## α-cristobalite SiO2(101) with 4.9 Q³ silanols/nm², O atom (in C9H17HfN2O3; bonded to C and O) of the adsorbed product of the step O-Hf(C5H5)(NMe2)2* + O3 → O-Hf(NMe2)2(C5H5O3)* (earlier: HfCp(NMe2)3 binds at O-H and loses NMe2 as HNMe2), coverage 0.61 per nm²
PBEsol ΔSCF on r²SCAN+rVV10 geometries results
remark: its lab check passed, but had no case like this; the product may have lower forms; less sure, as electrons probably drifted into a level that the hole pulls down
O 1s core-level binding energy (CLBE, from the surface's pre-adsorption vacuum level, aligned to one measured peak): 538.92 eV
O 1s CLS relative to the substrate component: 0.98 eV

## clean α-Al2O3(0001) slab, surface O atom (bonded to 3 Al, and to Ga of the adsorbate; level with the adsorbate-free surface's top heavy atom; one of 3 alike) beside reacted GaMe3 (split into CH3Ga (on O) and 2 × CH3 (on Al)), coverage 0.73 per nm²
PBEsol ΔSCF on r²SCAN+rVV10 geometries results
remark: its lab check passed, but had no case like this; other products may be lower
O 1s core-level binding energy (CLBE, from the surface's pre-adsorption vacuum level, aligned to one measured peak): 536.08 eV
O 1s CLS relative to the substrate component: 0.61 eV

## clean m-HfO2(001), surface O atom (bonded to 4 Hf; 2.6 Å below the surface's top heavy atom; one of 4 alike)
PBEsol ΔSCF on r²SCAN+rVV10 geometries results
remark: its lab check passed, but had no case like this; the surface is metastable, as it has a lower form
O 1s binding energy (referenced to the vacuum level, calibrated to one measured line): 536.27 eV
O 1s CLS relative to the substrate component: 0.08 eV